Simulation summary

Crystal; Symmetry; Theory; Remark; Largest atomic moment [μB]; Magnetisation [T]; Size of the spin polarisation at Fermi level [%]
NaZrSb; P4/nmm, no. 129; r2SCAN; the magnetic order is undecided; 0.16; 0.05; 7